Simulation summary

SiO2(101) (α-cristobalite, 4.9 single silanols/nm²), band of the Si-O stretch of O bonded to Hf and Si (mixed with the Hf-O stretch of O bonded to Hf and Si; one mode per cell) at the reacting site before the step O-Hf(NEtMe)(OH)2* + H2O → O-Hf(OH)3* + HNEtMe (earlier: Hf(NEtMe)4 binds at O-H and loses NEtMe as HNEtMe, then H2O replaces the grafted group's NEtMe with OH, releasing HNEtMe (twice)), 1.6 nm² surface cell / rev-vdW-DF2 (remark: such values missed their lab check in r2SCAN+rVV10) / wave number (harmonic) 1024 cm-1